* Ca4RuO6 [R-3c, #167], -1.6% axial strain in the [0001] direction: GGA-PBEsol calculated E_gap 0.00 eV